{"compound": "Ba2Mg4CoPt", "space_group": "Amm2, no. 38", "system": "ordering with Amm2 symmetry, 44% of pairs unlike", "method": "MACE-MPA-0 (machine-learned potential)", "energy per atom referenced to the Amm2-ordered phase with 67% unlike pairs [meV atom⁻¹]": 2.611}
{"compound": "MgCd2Y3Au2Ag", "space_group": "Ama2, no. 40", "method": "HISS", "remark": "doubtful: it includes the strain energy of another functional's geometry", "energy per atom referenced to the Amm2-ordered phase with 67% unlike pairs [meV atom⁻¹]": 2.676}
{"compound": "Zr3Hf2TiGe2P", "space_group": "Amm2, no. 38", "system": "ordering with Amm2 symmetry, 33% of pairs unlike", "method": "optPBE-vdW", "remark": "doubtful: it includes the strain energy of another functional's geometry", "energy per atom referenced to the Amm2-ordered phase with 67% unlike pairs [meV atom⁻¹]": 3.994}